Li₂MnN₂ (space group P3̄m1), -1.5% uniaxial strain along [1-100] | DFT-HSE06 | net magnetic moment μ: 0.60 Bohr magnetons per atom
Cu₂Nb₃S₆Te (space group Amm2) | DFT-PBEsol | mean density of states in a window of roughly ±0.4 eV centred on EF: 0.433 states/eV per atom
CuCd₂GaS₄ (space group I4̄2m) | DFT-PBE | effective mass of electrons: 0.10 m₀
La₂Ag₂Zr₃O₁₀ (space group I4/mmm) | DFT (LDA) | effective mass of electrons: 0.62 m₀
TaOS (space group Cmmm), at 4 GPa | DFT-PBE | average volume per atom: 15.3 Å^3/atom
SbBN₂ (space group Cm), on the lattice of AlBN2 | rVV10 | mean nearest-neighbour distance: 1.689 Å
Cd₇S₆Se (space group R3m) | PW91 | enthalpy of formation: -0.67 eV per atom
Mn₃Co₃Pt₂ (space group P4mm), +2% biaxial strain in the (001) plane | DFT (LDA) (remark: not the ground state) | mean density of states in a window of roughly ±0.2 eV centred on EF: 1.136 states/eV per atom | spin polarization near EF: -36.05 % | largest atomic spin magnetic moment: 3.456 μ_B